Crystal & Method & Work per unit area to separate the interface into two free surfaces [J m-2] & Closest atomic contact across the interface [Å] & ΔΦ (film relative to the substrate) [eV] \\
\hline
NdTe (100) [Fm$\bar{3}$m] on TaN (100) [Fm$\bar{3}$m] & r2SCAN+rVV10 & 1.11 & 2.46 & 0.317 \\